1. AgIn in P6/mmm, Pb(Ag), 1-in-18 replacement: r²SCAN+SOC D(E) averaged from about 0.4 eV below to about 0.4 eV above EF 0.323 states/eV per atom
2. Cu5Pd3Sn3 in Cm: r²SCAN+rVV10 calculated bandgap 0.0 eV
3. MgZnNa4Si2Se8 in Amm2: HSE06 calculated bandgap 2.2 eV
4. ScHf2Co4Si4 in C2/m: HSE12s D(E) averaged from about 0.4 eV below to about 0.4 eV above EF 0.333 states/eV per atom
5. ZnVO3 in Cmcm: r2SCAN largest local spin magnetic moment μ_spin 1.031 Bohr magnetons
6. Pd2Au3Sn2 in C2/m: r2SCAN atomic volume 18 Å³ per atom
7. (100)-oriented La5P4S surface in I4/mmm, 8.4-Å-thick slab: SevenNet-0 (machine-learned potential) surface energy σ 1.1 J/m^2
8. LaCuAuGe2 in I-4m2, Au(La)^{0}, 25-site supercell, all Δμ = 0 relative to the elemental phases: PET-OMAD-S (machine-learned potential) defect formation enthalpy ΔHf 4.0 eV
9. GaAl3B2P6 in C2, Te(P) (next to 2 Al and 2 B), 1-in-18 replacement: r²SCAN+D3(BJ) calculated largest spacing between adjacent energy levels near the Fermi level 0.892 eV, calculated gap between the highest occupied and lowest unoccupied levels 0.000 eV
10. hexagonal LiO in P63/mmc, Cu substituting for Li (site 2 of 2), 25% Cu: PBEsol+U net spin magnetization integrated over the cell 1.986 Bohr magnetons, largest local spin magnetic moment μ_spin 0.669 Bohr magnetons
11. HfZrCoSi2 in C2/m, neutral Co-on-Hf antisite, 30-atom cell, from the pure elements: r2SCAN defect formation enthalpy ΔHf 2.5 eV
12. Sc2Ag3Ga2 in C2/m, Zn(Ga), 1-in-8 replacement: r²SCAN+SOC D(E) averaged from about 0.4 eV below to about 0.4 eV above EF 0.524 states/eV per atom